First-principles data

## InRhF6 (R-3)
PET-MAD-S 1.6+D3(BJ) (machine-learned potential) results
elastic stiffness coefficient c44: 46.34 GPa
VRH Poisson's ratio: 0.266
longitudinal wave velocity of the polycrystalline aggregate: 4.030 km s⁻¹
vt (polycrystal): 2.276 km s⁻¹
θD from elastic constants: 323.4 K

## CuGa2Ir2MnTi2 (P-4m2, #115)
MACE-MPA-0 (machine-learned potential) results
lowest zone-center optical phonon frequency (negative if imaginary): 67.00 cm-1

## LiVF6 (C2/m), -2.4% uniaxial strain along [001]
r2SCAN+D3(BJ) results
volume per atom: 12.0 A^3/atom

## MgSnZn3O5 (magnesium tin zinc oxide) (Imm2, #44)
DFT (LDA) results
ΔEf: -1.75 eV/atom